tetragonal CaLa2Se4 (space group I-42d), at 600 K by r²SCAN+rVV10 → lattice thermal conductivity within one 100 nm grain (a) 0.78 W/(m K), lattice thermal conductivity within one 100 nm grain (b) 0.78 W/(m K), lattice thermal conductivity within one 100 nm grain (c) 0.82 W/(m K)
monoclinic Sr2ZrSnO6 (space group P21/c), at 300 K by r2SCAN → lattice thermal conductivity 4.4 W/(m K), isotopically pure lattice thermal conductivity 4.4 W/(m K), lattice thermal conductivity in 100 nm grains 3.1 W/(m K), lattice thermal diffusivity 1.8 mm²/s, isochoric heat capacity 2.48 MJ/(m³ K), heat capacity weighted anharmonic linewidth percent of frequency 2.5